Calculated properties

* ZnInAsSe [Pmn21]: r2SCAN net magnetic moment 0.00 μB per atom
* Cr1 N4 Zn3 [Pmn2$_1$, no. 31], (110) facet, spin polarization neglected: r2SCAN surface energy 1.09 J/m²
* wurtzite beryllium selenide: HSE06 theoretical least direct gap 4.99 eV [experimental value: BeSe (zincblende, F-43m): smallest direct gap 5.5 eV (direct gap at zone centre)]
* Ag3 O6 Pb1 Zn2 [C2/m, no. 12], (13$\bar{1}$) facet: r2SCAN surface energy 0.63 J/m²
* Ag1 Al1 V1 [P4/nmm, no. 129], $\mathrm{N_{i}}$ defect: r2SCAN binding energy of one added N atom 1.79 eV, volume that one added N atom takes up 6.3 Å³, change of the cell's net moment with one N atom added 0.15 μB
* Al1 Fe2 Ru1 Sc2 [Cmcm, no. 63], (011) facet: r2SCAN surface energy 1.90 J/m²
* LiMg3Pd8Sn4 [Pm-3m], (111) surface: r2SCAN surface energy 1.12 J/m²
* Ba23HgSb8(BO3)8 [P3m1]: r2SCAN density 5.01 g/cm³, energy above competing phases 13 meV/atom, cohesive energy 5.39 eV/atom
* Ir1 Sn1 Ta1 [P4$_2$/mmc, no. 131]: r2SCAN density 13.62 g/cm³, cohesive energy 6.42 eV/atom, states at Fermi level 0.062 per eV per atom
* strontium zinc tungstate [P2$_1$/c, no. 14]: PBE0 theoretical least direct gap 5.64 eV, density 6.91 g/cm³, energy above competing phases -1 meV/atom
* gadolinium pyrosilicate [P2$_1$/c, no. 14], (10$\bar{1}$) facet: r2SCAN ionization potential 7.22 eV
* Ba1 F1 H2 La1 O1 [P4/nmm, no. 129]: r2SCAN+rVV10 bulk modulus 63 GPa
* C2 Lu1 W1 [Fd$\bar{3}$m, no. 227], (100) facet, slab: large: r2SCAN adsorption energy of H by r2SCAN -0.62 eV
* pyrochlore yttrium pyrogermanate [Fd$\bar{3}$m, no. 227]: PBE0 theoretical least direct gap 6.13 eV, density 5.97 g/cm³, energy above competing phases 11 meV/atom
* CoSc2O4 [P4122]: r2SCAN+U shear modulus 56 GPa, Young's modulus 151 GPa
* Ga8 Li7 Te16 Tl1 [P$\bar{4}$, no. 81]: r2SCAN density 4.71 g/cm³, energy above competing phases 43 meV/atom, cohesive energy 2.92 eV/atom
* Ba2 Mg2 Sb2 Te1 [R$\bar{3}$m, no. 166], $\mathrm{V_{Te}}$[0] defect: r2SCAN+rVV10 change of the net moment by a vacancy 0.96 μB
* Ta2FeNiGe2 [Pmn21]: r2SCAN density 12.15 g/cm³, energy above competing phases 21 meV/atom, cohesive energy 5.85 eV/atom, states at Fermi level 0.35 per eV per atom
* Ca2 Ga3 Ni1 Y1 [Imm2, no. 44]: PBEsol formation energy -0.52 eV per atom
* Bi2 Ni1 O4 [P4/ncc, no. 130]: r2SCAN+U volume 14.6 Å³ per atom
* Mg1 Pd5 Te1 [P4/mmm, no. 123]: PBEsol density 9.79 g/cm³, energy above competing phases -35 meV/atom, states at Fermi level 0.26 per eV per atom
* TaSeS [R3m]: r2SCAN+rVV10 barrier to sliding 1.96 meV/Å², barrier to sliding, at the harder gap if there are two 1.96 meV/Å²
* Cl32 Cs15 I16 Na1 Pd8 [Cm, no. 8], (101) facet: r2SCAN surface energy 0.12 J/m²
* AlB2-type MnB2 [P6/mmm], (11-22) surface: r2SCAN work function 4.82 eV [experimental value: MnB2 (P6/mmm): work function 4.13 eV (298 K)]